First-principles data

Q: What does HSE06 give for La2NiRuO6 (space group P21/c) (remark: doubtful)?
A: The calculated widest gap near the Fermi level is 1.776 eV.